First-principles data

Task: estimate the r2SCAN result for a sheet of WMoO6 (-0.75% biaxial strain in its plane) (remark: doubtful).
Answer: electron affinity χ 7.97 eV

Q: What does PBE give for a sheet of BiAsSe2Te?
A: The electron affinity χ is 4.95 eV.

Task: estimate the r2SCAN result for a two-dimensional crystal of MoReS4.
Answer: electron affinity χ 4.43 eV

Task: estimate the HSE03 result for a two-dimensional crystal of ZrHfS2Se2 (-1% biaxial strain in its plane).
Answer: electron affinity χ 5.08 eV

Task: estimate the r2SCAN result for a two-dimensional crystal of Sn3ZnO4 (remark: doubtful).
Answer: electron affinity χ 2.69 eV

Task: estimate the r2SCAN result for a two-dimensional crystal of vanadium(III) oxybromide (VOBr) (-0.75% biaxial strain in its plane).
Answer: electron affinity χ 5.29 eV

Q: What does LDA give for a sheet of SnSSe?
A: The electron affinity χ is 5.49 eV.

Q: What does RPBE give for a two-dimensional crystal of indium monotelluride (InTe)?
A: The electron affinity χ is 4.12 eV.

Q: What does PBEsol give for a sheet of SnSb2Te4?
A: The electron affinity χ is 4.31 eV.

Task: estimate the HSE06@PBE result for a two-dimensional crystal of Mo2S3Se (remark: doubtful).
Answer: electron affinity χ 3.57 eV

Q: What does PBE give for a two-dimensional crystal of WSeTe?
A: The electron affinity χ is 3.62 eV.

Q: What does PBE give for a two-dimensional crystal of manganese iodide (MnI2) (on the lattice of MgI2)?
A: The electron affinity χ is 4.03 eV.

Task: estimate the HSE06 result for a sheet of HgSnS2 (remark: doubtful).
Answer: electron affinity χ 4.78 eV

Task: estimate the HSE06@PBE result for a two-dimensional crystal of InSb3Se6 (remark: doubtful).
Answer: electron affinity χ 4.42 eV

Task: estimate the HSE06 result for a two-dimensional crystal of Lu2ZnS4 (remark: doubtful).
Answer: electron affinity χ 6.29 eV

Task: estimate the PBE result for a two-dimensional crystal of TiHf2Se6 (+2% uniaxial strain in its plane, at right angles to a shortest lattice vector).
Answer: electron affinity χ 5.18 eV

Task: estimate the r2SCAN result for a two-dimensional crystal of WMo3Se8.
Answer: electron affinity χ 5.29 eV

Q: What does PBEsol give for a two-dimensional crystal of Ga2TeSe (remark: doubtful)?
A: The electron affinity χ is 4.17 eV.

Task: estimate the PBE result for a two-dimensional crystal of bismuth trichloride (BiCl3).
Answer: electron affinity χ 4.44 eV

Q: What does PBE give for a two-dimensional crystal of cadmium(II) chloride (CdCl2) (+0.8% biaxial strain in its plane)?
A: The electron affinity χ is 4.28 eV.

Q: What does revTPSS give for a sheet of As4P3Br3 (+2.4% uniaxial strain along a shortest lattice vector) (remark: doubtful)?
A: The electron affinity χ is 4.67 eV.

Task: estimate the r2SCAN result for a two-dimensional crystal of antimony oxybromide (SbOBr).
Answer: electron affinity χ 4.80 eV

Task: estimate the PBEsol result for a two-dimensional crystal of InBiSe2Te (-0.5% biaxial strain in its plane) (remark: doubtful).
Answer: electron affinity χ 4.85 eV

Task: estimate the r2SCAN result for a sheet of AgBiCl4.
Answer: electron affinity χ 4.42 eV